First-principles data

Formula	Space group	Case	Functional	Remark	Electronic DOS in a window of about ±0.2 eV centered on the Fermi energy [states/eV per atom]
monoclinic Pt2Ag5	C2/m	(100) surface, 8.9 Å slab	vdW-DF2	doubtful	0.311
Mg8Ag6Sn	-	(10-11)-oriented film, around 13 Å in thickness, indices relative to the ordered structure's axes, outermost Ag exchanged for Pd	HSE12s	-	0.354
monoclinic Sr5Si4	C2/m	-	HSE06 hybrid DFT	-	0.265
hexagonal Hf2V3Fe	P63/mmc	(10-10) surface, 13.3 Å slab	HSE06 hybrid DFT	-	0.495